According to ωB97M(2) with measured sublimation enthalpies, the reaction MoO2(acac)2(g) + 6 SiH4(g) → Mo(s) + 10/3 CH3CCH(g) + 6 SiO(g) + 37/3 H2(g) (acac: acetylacetonate) (remark: the same calculation in ωB97M-V missed its lab check) has a reaction enthalpy ΔH at T = 298 K of 11.94 eV.
At the ωB97M-V with measured sublimation enthalpies and rev-vdW-DF2's formation energy of the solid level, the reaction Co(CH2CHCH2)(CO)3(g) + 2 SiH3N(CH3)2(g) → CoSi2(s) + 5/2 C2H2(g) + 2 HCN(g) + 3 CO(g) + 8 H2(g) (remark: this method missed its lab check) shows a reaction enthalpy ΔH at T = 298 K of 8.02 eV.
According to CCSD(T) with measured sublimation enthalpies, the reaction Ir(hfac)(CO)2(g) + 15/2 O3(g) → Ir(s) + 5/2 CF2O(g) + 9/2 CO2(g) + 15/2 O2(g) + HF(g) (hfac: hexafluoroacetylacetonate) has a reaction enthalpy ΔH at T = 298 K of -28.75 eV.
At the CCSD(T) with measured sublimation enthalpies and rev-vdW-DF2's formation energy of the solid level, the reaction 21/2 [AlH(CH3)2]2(g) + 9/4 [CuCl]4(g) → Cu9Al4(s) + 8 Al(CH3)3(g) + 9 Al(CH3)2Cl(g) + 21/2 H2(g) shows a reaction enthalpy ΔH at T = 298 K of -5.16 eV.
According to ωB97M(2) with measured sublimation enthalpies, the reaction Co(iPr-amd)2(g) + 7/18 (CH3)2NNH2(g) → Co(s) + 17/9 HiPr-amd(g) + 7/18 CH3NCH2(g) + 5/18 CH3CN(g) + 1/3 HCN(g) (HiPr-amd: N,N'-diisopropylacetamidine, iPr-amd: N,N'-diisopropylacetamidinate) (remark: the same calculation in ωB97M-V missed its lab check) has a reaction enthalpy ΔH at T = 298 K of -0.11 eV.
According to ωB97M(2) with measured sublimation enthalpies, the net deposition reaction WCl5 (g) + 5⁄4 CH3OH (g) -> W (s) + 5⁄4 CO (g) + 5 HCl (g) (remark: the same calculation in ωB97M-V missed its lab check) has a reaction enthalpy ΔH at T = 298 K of 1.47 eV.
At the ωB97M(2) with measured sublimation enthalpies and rev-vdW-DF2's formation energy of the solid level, TiSi2(s) deposition via Ti(CH3CH(CH3)O)4(g) + 4 SiH2I2(g) → TiSi2(s) + 2 SiI4(g) + 4 CH3C(CH3)O(g) + 6 H2(g) (remark: the same calculation in ωB97M-V missed its lab check) shows a reaction enthalpy ΔH at T = 298 K of 4.42 eV.
According to ωB97M(2) with measured sublimation enthalpies and rev-vdW-DF2's formation energy of the solid, the reaction ScCp2Cl(g) + 5/2 Si2Cl6(g) → ScSi(s) + 4 SiCl4(g) + 5 C2H2(g) (remark: the same calculation in ωB97M-V missed its lab check) has a reaction enthalpy ΔH at T = 298 K of 10.80 eV.
At the CCSD(T) with measured sublimation enthalpies level, the reaction Ni(Me-amd)2(g) + 4 HCOOH(g) → Ni(s) + 4 HCN(g) + 8 CO(g) + 11 H2(g) (Me-amd: N,N'-dimethylacetamidinate) shows a reaction enthalpy ΔH at T = 298 K of 10.53 eV.
According to ωB97M(2) with measured sublimation enthalpies, the reaction Ru(acac)3(g) + 1/2 H2(g) → Ru(s) + Hacac(g) + 2 CH2CO(g) + 5/2 C2H4(g) + CO2(g) (Hacac: acetylacetone (enol), acac: acetylacetonate) (remark: the same calculation in ωB97M-V missed its lab check) has a reaction enthalpy ΔH at T = 298 K of 3.49 eV.
At the ωB97M(2) with measured sublimation enthalpies and rev-vdW-DF2's formation energy of the solid level, the reaction Ti(C6H6)2(g) + SiH3N(CH3)2(g) → TiSi(s) + 2 C6H6(g) + CH3NCH2(g) + 2 H2(g) (remark: the same calculation in ωB97M-V missed its lab check) shows a reaction enthalpy ΔH at T = 298 K of -0.34 eV.
According to ωB97M-V with measured sublimation enthalpies and rev-vdW-DF2's formation energy of the solid, the reaction 2 Ni(acac)2(g) + 7/2 [AlCl3]2(g) + 13/2 H2(g) → Ni2Al3(s) + 4 Al(acac)Cl2(g) + 13 HCl(g) (acac: acetylacetonate) (remark: this method missed its lab check) has a reaction enthalpy ΔH at T = 298 K of 4.32 eV.
According to CCSD(T) with measured sublimation enthalpies and rev-vdW-DF2's formation energy of the solid, the reaction 3 Al(CH3CH(CH2)CH3)3(g) + Ni(CO)4(g) → NiAl3(s) + 9 CH3C(CH2)CH3(g) + 4 CO(g) + 9/2 H2(g) has a reaction enthalpy ΔH at T = 298 K of 5.86 eV.
At the ωB97M(2) with measured sublimation enthalpies and rev-vdW-DF2's formation energy of the solid level, the reaction CoCp2(g) + 3 Al(C2H5)3(g) → CoAl(s) + 2 AlCp(g) + 6 C2H4(g) + 3 C2H6(g) + 3/2 H2(g) (remark: the same calculation in ωB97M-V missed its lab check) shows a reaction enthalpy ΔH at T = 298 K of 3.92 eV.
According to ωB97M(2) with measured sublimation enthalpies and rev-vdW-DF2's formation energy of the solid, the reaction 5 Ti(CH3)2Cp2(g) + 6 SiH3Cl(g) → Ti5Si3(s) + 10 CpH(g) + 3 SiH2Cl2(g) + 5 C2H4(g) + 6 H2(g) (remark: the same calculation in ωB97M-V missed its lab check) has a reaction enthalpy ΔH at T = 298 K of 7.06 eV.
According to ωB97M(2) with measured sublimation enthalpies, the reaction Cu(acac)2(g) + O3(g) → Cu(s) + Hacac(g) + CH3C(O)CHO(g) + CH2CO(g) + O2(g) (Hacac: acetylacetone (enol), acac: acetylacetonate) (remark: the same calculation in ωB97M-V missed its lab check) has a reaction enthalpy ΔH at T = 298 K of -2.08 eV.